DFT results

Within r2SCAN, Ti$_3$Ni$_{16}$Ru$_4$P$_6$ [#5] is found to have a volume of 11.8 Å³ per atom.
LuMgCd [#187] was studied in r2SCAN+rVV10, where its volume equals 23.4 Å³ per atom.
Within r2SCAN, Ba$_2$LaAsO$_6$ [#225] is found to have a volume of 14.9 Å³ per atom.
Zr$_4$AsSBr$_4$ [#164] was studied in vdW-DF3-opt2, where its volume equals 23.5 Å³ per atom.